formula  case  theory  remark  r(Si···H) of the scissile bond in the transition structure [Å]  TS imaginary mode frequency with a frozen slab (absolute value) [cm^-1]  Q<sub>ads</sub>^TS (Bader, net) [e]  ZPE(TS) − ZPE(reactant state) [eV]
surface reaction SiHCl<sub>3</sub>* → SiCl<sub>3</sub>* + H* on silicon-terminated NbSi<sub>2</sub>(10-12) precovered with 3.9 CH<sub>3</sub>O/nm²  1.53 nm² cell  rev-vdW-DF2  the saddle is mainly another motion than the bond's breaking  1.53  96  -0.21  -0.04
the reaction Si3H8* → SiH3SiH2SiH2* + H* on Co/Si-terminated CoSi(100) precovered with 1.9 (EtCp) per nm²  1.56 nm² cell  rev-vdW-DF2  the barrier may be too low, as DFT didn't follow the whole path  2.52  483  -0.17  -0.09